1. La6CS5 (space group C2/m, #12): r2SCAN mean atomic volume 25.0 Å3/atom
2. SnAgBa4 (space group C2/c, #15): r2SCAN mean atomic volume 46.8 Å3/atom